DFT results

We ran r2SCAN ΔSCF on r2SCAN+rVV10 geometries on a surface Si atom (bonded to 4 Ni and Si, and to N of the adsorbate; level with the adsorbate-free surface's top heavy atom) beside intact adsorbed tBuNH2 on bare (010) surface of NiSi (space group Pnma, b < a and b < c) (coverage 0.89 per nm²) (remark: its lab check passed, but had no case like this; the thin slab distorts; the surface is metastable, as it has a lower form) and found that its binding energy of the Si 2p3/2 photoemission line (zero at the Fermi level, calibrated using one measured line) is 99.85 eV, its silicon 2p3/2 core-electron binding energy shift (ΔCEBE) from the same level in the substrate is 0.28 eV, its Si 2p3/2 XPS shift due to initial-state effects, measured from the substrate's own peak is 0.17 eV and its Si 2p3/2 XPS shift due to final-state effects, measured from the substrate's own peak is 0.11 eV.